First-principles data

When Rb4CdP2 [R-3m] is calculated with r2SCAN+SOC, the volume is 41 Å³ per atom.

When LiLa₂TaS₄O₂ [P1] is calculated with PBEsol, the volume is 19 Å³ per atom.